Computed values

Formula	Functional	Remark	Result
BI3(a) → BI2(a) + I(a) on the Mo(111) facet	optB88-vdW//rev-vdW-DF2	the same calculation in rev-vdW-DF2 missed its lab check; no saddle was found on the path; a reactant or product has no intact minimum; further bonds break past the saddle	energy of the highest point on the proposed path relative to the adsorbed reactant 0.02 eV; E_max of the proposed path vs. gas-phase reactant -2.44 eV
elementary step Ru(cyclo[C(CH2CH3)CCHCHCH])(ads) → Ru(ads) + cyclo[C(CH2CH3)CCHCHCH](ads) on the Ru(10-15) surface	optB88-vdW//rev-vdW-DF2	the same calculation in rev-vdW-DF2 missed its lab check; no saddle, and the path may rise further	energy of the highest point on the proposed path relative to the adsorbed reactant 0.69 eV